Calculated properties

Formula & Space group & Case & Method & Remark & Result \\
\hline
Sr2RhZn & R3m & (11-20) surface, 6.5 Å film & HSE06 & - & work function 3.0 eV \\
Sr2PdGe2 & C2/m & neutral vacancy on the Ge sublattice (V_Ge) (9-fold site), 30-atom cell, from the pure elements & r²SCAN & - & E_form 1.5 eV \\
InSbSe3(1 0 0) surface & Pnma & 5.0 Å film & r²SCAN & - & CBM depth below vacuum 4.7 eV \\
MnFe5Ni4(1 1 0) surface & P4mm & 3.4 Å film & HSE06 & doubtful: it includes the strain energy of another functional's geometry & γ_surf 1.7 J/m^2 \\
YAl3C3 & P63/mmc & Sn substituting for Al (3-fold site), 1 in 18 & LAK & doubtful: it includes the strain energy of another functional's geometry & substitutional energy 3.1 eV \\
NbVO5 & P21/m & (010) surface, 9.2 Å film & OFR2 & - & CBM depth below vacuum 4.8 eV \\
TaWGe & P31m & Nb substitutional on Ta (Nb_Ta), 1 in 9 & r2SCAN+SOC & - & substitutional energy -0.2 eV \\
ordered W0.5Mo0.5Ge2 & Cmmm & neutral vacancy on the W sublattice (V_W), 36-atom cell, from the pure elements & r²SCAN & - & E_form 1.6 eV \\